Computed values

Task: estimate the hybrid DFT (HSE06) result for TiLi2Na2S2O2 in C2/m, monoclinic (16 GPa).
Answer: calculated smallest direct gap 0.993 eV and median energy of the optical transitions 6.003 eV